beta-Ga₂O₃, Mn(Ga) center, charge -1, spin 5/2, on the Ga site with 6 O at a mean 2.00 Å, about Cs symmetry, nucleus: Mn with 6 O at 2.06 to 2.25 Å, part of the defect and with the most spin / DD-PBE0 on HSE06 geometries (remark: transition-metal guests' couplings missed their lab check; the orbital term is left out, and may be large) / isotropic ⁵⁵Mn hyperfine coupling a: -160 MHz / axial ⁵⁵Mn hyperfine coupling b (A∥ = a + 2b): -1.06 MHz
B1 MgO, Mn(Mg) center, charge +1, spin 2, about D4h symmetry, nucleus: Mn with 6 O at 1.98 to 2.17 Å, part of the defect and with the most spin / PBEsol on HSE06 geometries (remark: transition-metal guests' couplings missed their lab check; the orbital term is left out, and may be large) / isotropic ⁵⁵Mn hyperfine coupling a: -111 MHz / axial ⁵⁵Mn hyperfine coupling b (A∥ = a + 2b): 30.0 MHz
rutile (TiO₂), Mn(Ti) center, charge -1, spin 2, about D2h symmetry, nucleus: Mn with 6 O at 1.94 to 2.09 Å, part of the defect and with the most spin / PBEsol on HSE06 geometries (remark: transition-metal guests' couplings missed their lab check; the orbital term is left out, and may be large) / isotropic ⁵⁵Mn hyperfine coupling a: -107 MHz / axial ⁵⁵Mn hyperfine coupling b (A∥ = a + 2b): 24.3 MHz